Calculated properties

compound & space group & system & theory & remark & result \\
\hline
wurtzite Al0.67Sc0.33N with Y on 16.7% of the cation sites & - & (0001) film at +1% biaxial strain, one quasi-random Al24Sc16Y8N48 cell, uniform polarization reversal through the layered hexagonal structure & r2SCAN & - & switched charge density along c divided by two (Ps) 83.7 μC/cm2 \\
zinc-blende GaAs & - & Si-for-As substitution complexed with a N-for-As substitution (Si_As–N_As), charge -1, Cs symmetry, local vibrational mode: the 2nd highest of 6 & r2SCAN & - & harmonic wavenumber shift Δν for ¹⁵N-for-¹⁴N substitution at the defect's nitrogen atom -14.3 cm^-1 \\
anatase TiO₂ & I4₁/amd, #141 & Sc-for-Ti substitution (Sc_Ti), total magnetization (μB): 0 for q = +1, 1 for q = 0 & r2SCAN & the same atoms are lower as another defect; the spin is unsure; may be a broken-symmetry spin state; from an extrapolated curve; such values missed their lab check & E(q = +1, Req of q = 0) − E(q = +1, Req of q = +1) 0.68 eV; Huang–Rhys factor on the q = +1 potential energy surface, starting from the q = 0 structure 16 \\
a-InZnO (In:Zn = 2:1) & - & H atom (neighbours In at 1.79 Å (which has 4 O), In at 2.20 Å (5 O); nearest O at 2.77 and 2.83 Å) at an O vacancy holding one H (charge +1; as H on metal; the missing O was bonded to 4 In; nearest metals In at 2.1 Å, In at 2.2 Å, In at 2.4 Å, In at 2.8 Å and Zn at 3.7 Å) & r2SCAN & such values missed their lab check, which had only other elements; a learned potential made the glass; the structure isn't a minimum in HSE06 & nuclear quadrupole coupling constant C_Q of ²H 0.065 MHz; electric-field-gradient (EFG) asymmetry η 0.09 \\